Computed values

When Bi15CuTi15MoO56 [C2] is calculated with hybrid DFT (HSE06), the calculated band gap with SOC is 1.32 eV.

We ran HSEsol on Mg6Cd6Sn12BiP23 [P1] and found that its calculated band gap with SOC is 1.35 eV, its density is 4.38 g cm⁻³ and its energy above the lowest-energy combination of other phases is 22 meV per atom.

When Sr16Ag2Zr3Ti11O46(O2) [P1] is calculated with r²SCANh, the calculated band gap with SOC is 2.26 eV, the density is 5.29 g cm⁻³ and the energy above the lowest-energy combination of other phases is 53 meV per atom.

When Mg8InTe6Se3 [P1] is calculated with HSEsol, the calculated band gap with SOC is 0.91 eV, the density is 3.93 g cm⁻³ and the energy above the lowest-energy combination of other phases is 77 meV per atom.